Formula & Symmetry & Method & Result \\
\hline
TaFe2Ni9 & P4/mmm & r2SCAN + SOC & magnetic anisotropy constant -0.80 MJ/m³; magnetic anisotropy energy -0.11 meV per magnetic atom \\
Ni4N & Pm-3m & r2SCAN + SOC & magnetic anisotropy constant -0.67 MJ/m³; magnetic anisotropy energy -0.21 meV per magnetic atom \\
CuNi14Zn & Amm2 & r2SCAN + SOC & magnetic anisotropy constant 0.020 MJ/m³; magnetic anisotropy energy 0.0016 meV per magnetic atom \\
CoNi2Zn4 & I4/mmm & r2SCAN + SOC & magnetic anisotropy constant 0.045 MJ/m³; magnetic anisotropy energy 0.025 meV per magnetic atom \\
MnPdRhS4 & Imma & r2SCAN + SOC & magnetic anisotropy constant 0.044 MJ/m³; magnetic anisotropy energy 0.034 meV per magnetic atom; magnetic anisotropy field 0.44 T; magnetic hardness parameter 0.94; bound on the energy product 13 kJ/m³ \\
Fe14VZn & Cmmm & r2SCAN + SOC & magnetic anisotropy constant 0.32 MJ/m³; magnetic anisotropy energy 0.026 meV per magnetic atom; magnetic anisotropy field 0.39 T; magnetic hardness parameter 0.31; bound on the energy product 522 kJ/m³ \\
CuMnS4 & P21/c & r2SCAN + SOC & magnetic anisotropy constant 0.016 MJ/m³; magnetic anisotropy field 0.085 T \\
Ta2MnRh9 & P4/mmm & r2SCAN + SOC & magnetic anisotropy constant 0.25 MJ/m³; magnetic anisotropy energy 0.27 meV per magnetic atom; magnetic anisotropy field 2.8 T; magnetic hardness parameter 2.53; bound on the energy product 10 kJ/m³ \\
LaNi2Pt & R-3m & r2SCAN + SOC & magnetic anisotropy constant 0.075 MJ/m³; magnetic anisotropy energy 0.016 meV per magnetic atom \\
florenskyite (FePTi) & - & r2SCAN + SOC & magnetic anisotropy constant 0.081 MJ/m³; magnetic anisotropy energy 0.019 meV per magnetic atom \\
Fe5Ga & Cmmm & r2SCAN + SOC & magnetic anisotropy constant 0.026 MJ/m³; magnetic anisotropy energy 0.0023 meV per magnetic atom \\
Cl6InMn & C2 & r2SCAN + SOC & magnetic anisotropy constant 0.0054 MJ/m³; magnetic anisotropy energy 0.0067 meV per magnetic atom \\